{"compound": "NbMo2Pt2Si6", "space_group": "Cm", "method": "r2SCAN meta-GGA", "mean distance from Mo to its 10 nearest neighbours [Å]": 2.689}
{"compound": "MoAl4", "space_group": "Cm", "method": "r2SCAN meta-GGA", "mean distance from Mo to its 10 nearest neighbours [Å]": 2.696}